Calculated properties

SiH2CH3 adsorbate on RuSi(110) in the CsCl structure, terminated by both Ru and Si, carrying 12.3 preadsorbed F per nm² (0.97 nm² cell) was studied in rev-vdW-DF2 (remark: the surface itself rearranges; the layer rearranges into a lower form than its reference; an adsorbed state may be short-lived; the layer has a lower arrangement that the search missed; may include a further rebuilding of the surface), where its shortest Si–Ru bond length between adsorbate and surface equals 2.45 Å, its shortest Si_ads–Si_surf distance equals 2.93 Å, its shortest H–Ru bond length between adsorbate and surface equals 1.71 Å, its longest C–H bond in the adsorbed species equals 1.10 Å, its internal C-Si bond length of the adsorbate equals 1.88 Å and its longest Si–H bond in the adsorbed species equals 1.74 Å.